DFT results

Formula & Space group & Case & Functional & Result \\
\hline
BaNb2Bi2O11 & R-3m & - & DFT (PBE) & ρ_calc 5.278 g/cm3; average distance from each atom to its closest neighbor 2.036 Å; a-axis lattice constant 5.897 Å; lattice constant c 28.74 Å; average nearest-neighbor distance at the 4-coordinate Bi site 2.007 Å \\
Ge2 S1 Se1 & - & isolated sheet & DFT (PBEsol) & IP 4.72 eV \\